PET-OMat-S (machine-learned potential) run on Al2In3AsSb4 (R3m) finished: bulk modulus B0 = 42 GPa